Calculated properties

According to r²SCAN+rVV10, KTe2Y [R-3m, rhombohedral] has a maximum directional lattice thermal conductivity at room temperature from the Boltzmann transport equation with r2SCAN of 4.20 W/m-K.
At the r²SCAN+rVV10 level, InTe [P6_3/mmc, hexagonal] shows a maximum directional lattice thermal conductivity at room temperature from the Boltzmann transport equation with r2SCAN of 7.66 W/m-K.